{"formula": "bare Cu(100)", "case": "ordered monolayer of the alcohol C8H18O (R-OH → RO* + ½ H2, R = octyl), 4.51 molecules per nm², 2 per cell", "xc": "optB88-vdW on rev-vdW-DF2 geometries", "remark": "not checked against measurements; noisy by about 0.05 eV", "substrate work function before coating [eV]": 4.83}
{"formula": "platinum adatom on palladium (100)", "xc": "PBEsol", "place-exchange energy with a surface atom [eV]": -0.447}
{"formula": "HNMe2 adsorbed on Si(111), with one OH on each top Si atom", "case": "coverage 0.87 per nm², intact", "xc": "rev-vdW-DF2//r2SCAN+rVV10", "remark": "not checked against measurements; an idealized termination", "adsorption energy E_ads (negative = exothermic) [eV]": -0.86}
{"formula": "saddle point for the gas-phase Si(CH₃)₂(NH₂)₂ + NH₃ → Si(CH₃)(NH₂)₃ + CH₄ protonolysis reaction", "case": "singlet PES", "xc": "ωB97X-D3(BJ)", "length of the forming H–C bond [Å]": 1.58, "Mayer bond order of the incipient H···C bond": 0.37}
{"formula": "the reaction Ru(PhEt)(chd)* + O* → Ru(PhEt)* + cyclo[CH(O)CH2CH2CHCHCH]* on Ru(0001) precovered with 5.0 O per nm²", "case": "1.59 nm² cell, PhEt: ethylbenzene, chd: 1,3-cyclohexadiene", "xc": "r2SCAN+rVV10//rev-vdW-DF2", "remark": "the same calculation in rev-vdW-DF2 missed its lab check on clean surfaces' barriers; the barrier may be too high, as the path starts above the reactants' lowest state; the path may rise further; only an estimate, as no saddle converged", "activation barrier with respect to the separately adsorbed reactants [eV]": 3.06}
{"formula": "monoclinic HfO2", "sg": "P21/c", "case": "Y on Hf's site next to interstitial Cu, in its lowest form at each charge", "xc": "r2SCAN", "remark": "the supercell may bias an open shell's anisotropy; not checked against measurements", "strain derivative of the defect formation energy, dE_f/dε, for biaxial tension in the (001) plane, q = +1, E_F at the VBM [meV/%]": -246, "strain derivative of the defect formation energy under uniaxial tension along [100], charge state +1, Fermi level at the VBM [meV/%]": -113}
{"formula": "a free-standing (111) film of 5 cation layers cut from polar orthorhombic (Pca21) ZrO2", "case": "polar axis c, with 1 HCl taken up on each face per 46 Å² cell", "xc": "r2SCAN+rVV10", "remark": "not checked against measurements; includes the effect of the field from its faces' net charge; it may have no barrier to the lower form; only metastable", "excess normal force per unit width per face along the 7.17 Å cell edge (positive in tension) [N/m]": 0.72, "unsigned excess shear stress τ per film face along the cell's 7.17 Å side [N/m]": 0.05}
{"formula": "c-[CCH₂CHCHCCH₂CHCH]* + O* → c-[CCH₂CHCHCCHCHCH]* + OH* on Rh(100)", "xc": "optB88-vdW//rev-vdW-DF2", "remark": "not checked against measurements", "ΔE_rxn (species adsorbed separately) [eV]": -0.11}
{"formula": "SiBr₂N(CH₃)₂* dissociating to N(CH₃)₂* + SiBr₂* on Mo/Si-terminated tetragonal MoSi₂ (110)", "xc": "r2SCAN+rVV10//rev-vdW-DF2", "remark": "not checked against measurements", "ΔE_rxn (species adsorbed separately) [eV]": 0.03}
{"formula": "In₂O₃(111) (bixbyite, hydroxylated, bridging OH: 3.4 nm⁻²)", "case": "N atom (in C12H33HfN4; bonded to 2 C and Hf; N-C 1.45 to 1.46 Å, N-Hf 2.07 Å; one of 2 alike) of reacted Hf(NEtMe)4 (turned into C12H33HfN4 (with H from the slab, on O)), surface concentration Γ = 0.56 nm⁻²", "xc": "r2SCAN ΔSCF on r2SCAN+rVV10 geometries", "remark": "not checked against measurements; other products may be lower", "N 1s core-level shift relative to N bonded to 2 C and one Hf in gas-phase Hf(NEtMe)4 [eV]": -0.53, "N 1s core-level shift in the initial-state approximation, referenced to N bonded to 2 C and one Hf in the free Hf(NEtMe)4 molecule [eV]": 0.23, "screening part of the N 1s CLS (ref. N bonded to 2 C and Hf in TEMAH gas) [eV]": -0.76}
{"formula": "amorphous gallium-zinc oxide (1:2 Ga:Zn)", "case": "O atom (bonded to 1 Ga and 3 Zn; 3.08 Å from the defect) at interstitial H (charge +1; as a hydroxyl; nearest metals Zn at 2.5 Å, Zn at 2.5 Å, Zn at 2.5 Å, Zn at 2.8 Å and Zn at 2.8 Å)", "xc": "r2SCAN", "remark": "not checked against measurements; a learned potential made the glass; without the cell's charged background, about 0.2 eV higher per unit of positive charge; with the core hole its sign may differ", "ΔE_B(O 1s, initial state) with respect to the pristine-film O average [eV]": 0.61, "defect-induced initial-state shift in the O 1s binding energy of the same atom [eV]": 0.31}
{"formula": "wurtzite AlN", "sg": "P63mc", "case": "C on N's site next to Si on Al's site, charge +1, spin 1/2, about Cs symmetry, nucleus: Si with 3 N at 1.78 Å and 1 C at 1.82 Å, part of the defect, 1.82 Å from the atom with the most spin", "xc": "HSE06", "spin density integrated over the atom's Voronoi cell [electrons]": 0.005, "site-projected net spin of s character (PAW sphere) [electrons]": -0.003, "PAW-sphere p spin population of the atom [electrons]": -0.006, "d-orbital spin population in the atom's PAW sphere [electrons]": 0.006}
{"formula": "α-cristobalite SiO₂(101) slab bearing 4.9 single silanols (≡Si-OH) per square nanometer of surface", "case": "band of the torsion of OH bonded to Si (the lower in wavenumber of 2 such; one mode per cell) at the reacting site after the step O-SiMe3* + SiH2(NEt2)2 → O-SiH2(NEt2)* + SiMe3(NEt2) (earlier: SiMe3(NMe2) binds at O-H and loses NMe2 as HNMe2), slab model with a cell area of 1.6 nm²", "xc": "PBEsol", "remark": "not checked against measurements; the product may have lower forms", "out-of-plane IR intensity per cell [km/mol]": 1.5}
{"formula": "tetragonal strontium titanium oxide", "sg": "I4/mcm, no. 140", "case": "Sc substituting for Ti next to Sc substituting for Ti, in the q = 0 charge state", "xc": "r2SCAN", "remark": "such values missed their lab check", "initial-state shift in O 1s core-electron binding energy (ΔCEBE) from its perfect-crystal value, for a single atom 0.5 Å from the defect center [eV]": -0.72, "initial-state shift in O 1s core-electron binding energy (ΔCEBE) from its perfect-crystal value, for a single atom 2.6 Å from the defect center [eV]": -0.13, "initial-state shift in O 1s core-electron binding energy (ΔCEBE) from its perfect-crystal value, for a single atom 2.7 Å from the defect center [eV]": -0.16, "initial-state O 1s core-level binding-energy shift relative to the perfect crystal (single atom 2.8 Å from the defect center, lower value of the 2 inequivalent sites at that distance) [eV]": -0.21, "initial-state O 1s core-level binding energy shift relative to the pristine crystal for an atom 2.8 Å from the defect center (higher value of 2 inequivalent site types at that distance) [eV]": -0.15, "initial-state O 1s core-level shift (CLS) in binding energy vs. pristine bulk, mean over 2 atoms 2.9 Å from the defect centre [eV]": -0.17}
{"formula": "amorphous indium-gallium oxide (1:5 In:Ga)", "case": "In atom (bonded to 5 O; 3.15 Å from the defect) at interstitial H (charge -1; as a hydroxyl; nearest metals Ga at 2.4 Å, In at 2.6 Å, Ga at 2.6 Å, Ga at 2.9 Å and In at 3.2 Å)", "xc": "HSE06 on r2SCAN geometries", "remark": "such values missed their lab check, which had only other elements; a learned potential made the glass; metals trap two of the electrons, and in HSE06 such forms are almost never as stable as charge +1; includes a lasting rearrangement of the glass", "quadrupole coupling constant C_Q of ¹¹⁵In [MHz]": 327}
{"formula": "Cl-modified Ge(100) (6.3 Cl atoms/nm² added to the clean p(2×2) buckled-dimer surface)", "case": "recoil ejection of GeCl from the surface, 1.28 nm² cell, 0 K, one simulation of a 6.591 eV kick along the outward normal to the whole GeCl unit, which is anchored by 3 Ge-Ge bonds and whose Ge sits 2.03 Å below the top atom", "xc": "r2SCAN molecular dynamics", "local moment μ(GeCl) (within atomic spheres, t = 15.8 fs) [μB]": 0.00, "local moment μ(GeCl) (within atomic spheres, t = 32.64 fs) [μB]": 0.00, "local moment μ(GeCl) (within atomic spheres, t = 51.77 fs) [μB]": 0.00, "local moment μ(GeCl) (within atomic spheres, t = 78.95 fs) [μB]": 0.10, "local moment μ(GeCl) (within atomic spheres, t = 105.03 fs) [μB]": 0.02, "local moment μ(GeCl) (within atomic spheres, t = 131.23 fs) [μB]": 0.00}